Calculated properties

Calculations on an Ir dopant on a Sb site (IrSb) (3-fold site) in stibnite antimony sulfide (Pnma) (1 of 24 replaced) with r²SCAN+D3(BJ) yield an average bond length at the dopant site (3 nearest neighbors) of 2.364 Å and a ΔV/V (per-atom volumes) of -1.119 %.